Calculated properties

compound  symmetry  theory  remark  ratio of bulk to shear moduli (K/G)  longitudinal speed of sound [km/s]  shear wave velocity [km/s]  average acoustic velocity [km/s]  T$_D$ [K]  κ$_{ph}$,min [W/(m·K)]
KGe  I41/acd  DFT-r2SCAN  -  1.61  3.30  1.93  2.14  202  0.40
Y8Pd2Au  C2/m  DFT-r2SCAN  metallic, and in good metals electrons carry most of the heat  3.00  3.62  1.74  1.95  193  0.44
In$_4$MgLa$_{15}$  P4/mmm, no. 123  DFT-r2SCAN  metallic, and in good metals electrons carry most of the heat  1.70  3.12  1.79  1.99  185  0.36
AlGaPt$_6$  P4/mmm, no. 123  DFT-r2SCAN  metallic, and in good metals electrons carry most of the heat  2.66  4.54  2.27  2.55  309  0.84
SnFe$_2$Ba$_3$O$_9$  P$\bar{3}$m1, no. 164  r2SCAN+U  metallic, and in good metals electrons carry most of the heat  1.59  6.29  3.68  4.08  516  1.4
dolomite-type BaTiB$_2$O$_6$  R$\bar{3}$, no. 148  DFT-r2SCAN  -  2.23  6.36  3.37  3.77  489  1.4
AlGa$_2$Pt$_2$PdZr$_3$  Amm2, no. 38  DFT-r2SCAN  metallic, and in good metals electrons carry most of the heat  2.25  5.12  2.70  3.02  346  0.87
YScPd2  P4/mmm  DFT-r2SCAN  metallic, and in good metals electrons carry most of the heat  2.91  4.62  2.24  2.52  278  0.70